We ran r²SCAN on orthorhombic Ir2Zn5Ga (space group Immm) and found that its absorptive part of the interband relative permittivity at 3 eV is 12 and its absorptive part of the interband relative permittivity at 5 eV is 8.5.
When RbTiI3 (space group C2/m) is calculated with HSE06, the computed lowest direct bandgap is 2.48 eV and the computed band gap including spin-orbit coupling is 2.41 eV.